Within PBEsol, Ba2LaCoO6 (Fm-3m) is found to have a N(E) within ~0.2 eV of E_F of 0.543 states/eV per atom, a spin polarization near the Fermi level of -98.95 % and a largest on-site spin moment of 1.333 μ_B.

Within r2SCAN+D3(BJ)-ATM, C13H10N4O5 (C2) (at 1.5 GPa) is found to have a calculated band gap of 1.94 eV.

SrMg2InGe (I4mm) (at 1.5 GPa) was studied in optB88-vdW, where its N(E) within ~0.2 eV of E_F equals 0.262 states/eV per atom.

Within HSE03, HfTi2PdNi3P4 (Pm, No. 6) (on the lattice of HfTi2PdNi3As4) is found to have a calculated band gap of 0.00 eV.

AgLiMnAsTe4 (I-4, No. 82) was studied in PBEsol+SOC, where its magnetic moment per atom equals 0.51 Bohr magnetons per atom.

Within r2SCAN, rhombohedral indium sesquioxide (-1.5% uniaxial strain along [1-100]) (remark: doubtful) is found to have a hole effective mass m_h* harmonically averaged over directions of 1.511 m₀.

Rb2NaFeH6 (P-3m1, No. 164) was studied in BEEF-vdW, where its formation energy from the elements equals -0.09 eV per atom.

Experimentally, Na0.5Bi0.5TiO3 (alloy, R3c) has an optical gap of 3.03 eV (ceramic, UV-visible). NaBiTi2O6 (P4mm) was studied in HSE06, where its calculated band gap equals 3.90 eV.

Within PBEsol, URuSn5 (P4/mmm, No. 123) is found to have a formation energy from the elements of -0.13 eV per atom.

In4PbGe3Te4 (Pm, No. 6) (+2.25% biaxial strain in the (001) plane, other dimensions held) was studied in HSE03, where its calculated band gap equals 0.00 eV.

CrFePt6 (P4/mmm) (+1.6% biaxial strain in the (110) plane) was studied in PBEsol, where its magnetic moment per atom equals 0.90 Bohr magnetons per atom.

K2Ba2SbBi (P4mm) was studied in CAM-B3LYP, where its calculated band gap equals 3.37 eV.

Within PBEsol, La6Co2Pd (P-31c, No. 163) is found to have a mean atomic volume of 30.0 Å^3/atom.

Within r2SCAN, MgZnBiSbN4 (Pc) (+1% biaxial strain in the (001) plane) is found to have a mean atomic volume of 14.9 Å^3/atom.

Within HSE03, Zr2MnIr2CuAl2 (P-4m2) is found to have a N(E) within ~0.2 eV of E_F of 0.274 states/eV per atom.

Na5InF8 (R-3m, No. 166) (started as C2/m) was studied in PBEsol, where its energy at which optical absorption first reaches 10 per micrometre equals 6.605 eV, its R at 589 nm equals 2.518 %, its 589 nm refractive index equals 1.377, its k at 589 nm equals 0.000, its 193 nm refractive index equals 1.534 and its k at 193 nm equals 0.126.

Within PBEsol, Y2Co5P2 (P4/mmm, No. 123) (+3% biaxial strain in the (001) plane) is found to have a magnetic moment per atom of 0.06 Bohr magnetons per atom.

C10H12Br2CuN4O2 (P-1) (at 1 GPa) was studied in Hartree-Fock, where its largest on-site spin moment equals 0.892 μ_B.

Within PBEsol, IrCoSi (P4/nmm) is found to have a crystallographic density D_x of 12.76 g cm⁻³, an average distance from each atom to its closest neighbor of 2.307 Å, a lattice constant a of 3.530 Å, a cell length c of 5.830 Å and an average distance from the Ir site to its 9 nearest neighbors of 2.594 Å.

NbCo6Si5 (Cmmm) (at 6 GPa) was studied in HSE06, where its calculated band gap equals 0.00 eV.

Ga4SSe5 (C2/m, No. 12) was studied in r2SCAN-L (remark: doubtful: it includes the strain energy of another functional's geometry), where its formation energy from the elements equals -0.43 eV per atom.

Within SCAN+rVV10, ScSiSe3 (P-31m, No. 162) is found to have a hole effective mass m_h* harmonically averaged over directions of 1.585 m₀.

Cd2WNbN4 (P-6m2, No. 187) was studied in MS-B86bl, where its N(E) within ~0.2 eV of E_F equals 0.351 states/eV per atom.

Zr8OsRu (P-1) (-1.6% uniaxial strain along [001]) was studied in HSE06, where its calculated band gap equals 0.00 eV.